DFT results

Nb substituting for Cu in amorphous Cu₅₀Ta₅₀, mean over sites by DFT (r2SCAN) (remark: not checked against measurements; a learned potential made the glass; only 1 site gave a value; sites were chosen for an easy hop of the host's atom) -> solute–vacancy binding energy for an adjacent Cu vacancy (positive = attraction) -0.18 eV, activation barrier for a jump into an adjacent vacant Cu site 0.63 eV
Ta substituting for Cu in amorphous Cu₅₀Ta₅₀, mean over sites by DFT (r2SCAN) (remark: not checked against measurements; a learned potential made the glass; only 1 site gave a value; sites were chosen for an easy hop of the host's atom) -> solute–vacancy binding energy for an adjacent Cu vacancy (positive = attraction) -0.17 eV